Simulation summary

When rhombohedral Cl6 Li2 Rb1 Y1 in R$\bar{3}$ is calculated with GGA-PBEsol, the V/N is 28.4 A^3/atom.